[LAK ΔSCF on r²SCAN geometries] amorphous oxide of Ga and Zn in the atomic ratio 1:5, metal with a share of the trapped electrons at an O vacancy holding one H (charge -1; with two electrons trapped on metals) (remark: not checked against measurements; a learned potential made the glass; some sites may ionize in a larger cell; some sites aren't minima in HSE06; most sites are probably less stable than at charge +1): 1σ spread of the Zn 2p core-level binding-energy shift over 31 sites where that atom is Zn = 0.33 eV
[r²SCAN ΔSCF] amorphous In-Ga-Zn oxide (In:Ga:Zn = 2:3:1), metal with a share of the trapped electrons at interstitial H (charge -1; with two electrons trapped on metals) (remark: not checked against measurements; a learned potential made the glass; some sites may ionize in a larger cell; some sites include a lasting rearrangement of the glass; most sites are probably less stable than at charge +1): 1σ spread of the Zn 2p core-level binding-energy shift over 4 sites where that atom is Zn = 0.40 eV